First-principles data

insertion channel of the gas-phase GeH2 + TaI5 reaction leading to Ta(GeH2I)I4 / r²SCAN-D4//ωB97X-D3(BJ) (remark: the same calculation in ωB97M-V missed its lab check on transition metals' reaction enthalpies; the bond is only partly broken in the product) / ΔrH(298 K): -183.2 kJ/mol
β-gallium sesquioxide (C2/m), gallium-site iron adjacent to gallium-site lithium, charge 0, spin 5/2, on the Ga site with 4 O at a mean 1.84 Å and the Ga site with 6 O at a mean 2.00 Å, about C1 symmetry, nucleus: Ga with 6 O at 1.93 to 2.07 Å, 4.68 Å from the atom with the most spin / r²SCAN on HSE06 geometries (remark: the isotropic part lacks core polarization; in a test radical the isotropic part was over 25% off the all-electron value) / Fermi contact term for ⁶⁹Ga: -13.8 MHz / ⁶⁹Ga anisotropic hyperfine parameter b (A∥ = a + 2b): -0.27 MHz
elementary step CH3CH2I* → CH3CHI* + H* on the Rh(111) surface precovered by 2.5 Me-amd nm⁻², 1.57 nm² cell, Me-amd: N,N'-dimethylacetamidinate / harmonic transition-state theory on optB88-vdW//rev-vdW-DF2 (remark: the same calculation in rev-vdW-DF2 missed its lab check on clean surfaces' barriers; the barrier may be too high, as the path starts above the reactants' lowest state) / log₁₀ of the forward rate constant kf (s⁻¹) at 200 °C: -0.4 / log₁₀ of the forward rate constant kf (s⁻¹) at 300 °C: 1.7 / log₁₀ of the forward rate constant kf (s⁻¹) at 400 °C: 3.2 / log10 of the reverse rate constant in s⁻¹ at 300 °C, per site at unit coverages: 7.9
gaseous Ge(NMe2)3, name: tris(dimethylamido)germanium / binary-encounter-Bethe (BEB) theory on G0W0 levels//ωB97X-D3(BJ) (remark: not checked against measurements) / electron energy at the ionization cross section maximum: 70 eV
polar orthorhombic (Pca21) HfO2 with Gd on 12.5% of the cation sites and compensating vacancies on 3.12% of the O sites, (111) film at +2% biaxial strain, one quasi-random Hf28Gd4O62 cell, uniform polarization reversal with oxygen crossing the cation planes, through Pbcm / r²SCAN (remark: the same calculation in r2SCAN+rVV10 missed its lab check; real films switch at far lower fields) / ideal coercive field from the steepest point of the switching energy profile, forward: 19.2 MV/cm / theoretical intrinsic coercivity from the steepest slope of the polarization-reversal path, backward: 39.0 MV/cm
amorphous InGaZnO_x (In/Ga/Zn molar ratio 2/3/1), In atom (bonded to 5 O at 2.03 to 2.38 Å), pristine structure from quench run 4 / HSE06 on r²SCAN geometries (remark: such values missed their lab check, which had only other elements; a learned potential made the glass) / C_Q(¹¹⁵In): -317 MHz
OH-terminated α-cristobalite SiO2(101) bearing 4.9 single Si–OH groups per square nanometer, C atom (in C5CrO5; bonded to O and Cr; C-O 1.15 Å, C-Cr 1.89 Å; one of 4 alike) of the adsorbed product of the step Cr(CO)6 → Cr(CO)5* + CO, adsorption density 0.61 nm⁻² / PBEsol ΔSCF on r²SCAN+rVV10 geometries (remark: its lab check passed, but had no case like this; the product may have lower forms; less sure, as electrons probably drifted into a level that the hole pulls down) / C 1s BE (vs. E_vac of the adsorbate-free surface, one-point calibration to experiment): 292.34 eV
AlN(10-10) with one NH2 adsorbed at each top-layer Al site and one H at each top-layer N site, C atom (in C9H17N2Zr; bonded to 3 H and N; one of 4 alike) of the adsorbed product of the step N-H* + ZrCp(NMe2)3 → N-Zr(C5H5)(NMe2)2* + HNMe2, adsorption density 1.08 nm⁻² / r²SCAN on r²SCAN+rVV10 geometries (remark: the product may have lower forms) / Bader charge on C in the ground state: 0.43 e / final-state Bader charge of C, including the core-hole charge: -0.73 e / screening electrons gained by the adsorbate with the core hole (Bader count, which overstates charge transfer): 0.14 / initial-state ΔBE(C 1s) range across like atoms (max − min): 0.32 eV
HfO2 (Pca21), Zr on Hf's site, net spin 0 μB at charge 0 and 1 μB at charge -1 / HSE (remark: such energies were too low in their lab check) / vertical optical transition energy for electron ionization at q = -1: 1.41 eV / vertical emission energy for radiative hole capture at charge state -1: 4.68 eV
theta-aluminum(III) oxide, oxygen-site fluorine adjacent to oxygen-site fluorine, charge -1, spin 1/2, on the O site with 3 Al at a mean 1.83 Å and the O site with 3 Al at a mean 1.79 Å, about C1 symmetry, nucleus: O with 4 Al at 1.79 to 2.04 Å, 3.08 Å from the atom with the most spin / r²SCAN on HSE06 geometries (remark: in a test radical the isotropic part was over 25% off the all-electron value) / isotropic hyperfine parameter a for ¹⁷O: -58.5 MHz / anisotropic part b of the ¹⁷O hyperfine interaction (A∥ = a_iso + 2b): -5.54 MHz
SiH3 on Ru(10-15) in the presence of preadsorbed acac (1.8 ligands/nm²), 1.69 nm² cell, acac: acetylacetonate / RPBE//rev-vdW-DF2 (remark: the same calculation in rev-vdW-DF2 missed its lab check on clean surfaces) / formation energy referenced to gas-phase SiH4 and H2: -1.77 eV
Cr impurity at the Σ5 (310)[001] symmetric tilt grain boundary in face-centered cubic Ir, one solute per 0.94 nm² of GB, occupying the most loosely packed Ir site / r²SCAN (remark: this method missed its lab check) / dopant or impurity segregation energy, bulk Ir substitutional site as zero (negative if trapped): 0.10 eV
3C-gallium monophosphide, gallium-site iridium, total magnetization (μB): 0 for q = +2, 1 for q = +1 / DD-r²SCAN (remark: such barriers missed their lab check, and real ones can be far lower) / Eb,p (classical, CC diagram, q = +1 before capture): 0.01 eV / Marcus-theory energy barrier to hole capture, initial charge +1: 0.01 eV
polar orthorhombic (Pca21) Hf0.5Zr0.5O2 with Ta on 12.5% of the cation sites and N on 6.25% of the anion sites, stress-free, one quasi-random Hf14Zr14Ta4O60N4 cell, uniform polarization reversal through the tetragonal structure / DFT-LDA (remark: not checked against measurements; the tetragonal structure is distorted) / barrier height for polarization switching: 72.1 meV per formula unit / reaction energy of polarization switching, E_final − E_initial, without dopant rearrangement: -0.3 meV per formula unit / Ps = ΔP/2 along the c axis: 57.3 μC/cm²
Zn2SnO4 (P4122) with 6.25% of the Zn sites occupied by Al (1.5×10²¹ cm⁻³), q = 0 dopants repeated periodically, site bonded to 6 O, r2SCAN lattice constants of the undoped host, site point group 2 / r²SCAN (remark: not checked against measurements) / c-axis lattice strain upon cell relaxation: 0.153 % / basal-plane strain upon cell relaxation: -0.097 % / linear lattice dilation per unit dopant density: -0.09 Å3 / calculated shift in band-gap energy when only the dopants' lattice strain is included: -0.004 eV
a-InZnO (In:Zn = 1:2), Zn atom (bonded to 4 O; 3.41 Å from the defect) at an O vacancy holding two H (charge 0; as two H on metals; the missing O was bonded to 1 In and 3 Zn; nearest metals Zn at 1.8 Å, In at 1.8 Å, Zn at 2.2 Å, Zn at 2.7 Å and In at 3.2 Å) / r²SCAN (remark: not checked against measurements; a learned potential made the glass; with the core hole its sign may differ) / initial-state Zn 1s binding energy relative to the average for zinc in the defect-free film: -0.27 eV / Zn 1s binding energy shift in the initial-state approximation, relative to the same atom without the defect: -0.14 eV